Computed values

Within r²SCAN, Sr<sub>4</sub>Al<sub>2</sub>InPbBi<sub>8</sub> (Pmm2) (remark: doubtful: the cell and its end members may not have kept one structure) is found to have an excess enthalpy over a mechanical mixture of Pmma Sr<sub>2</sub>AlInBi<sub>4</sub> and Pmma Sr<sub>2</sub>AlPbBi<sub>4</sub> of -2.053 meV/atom.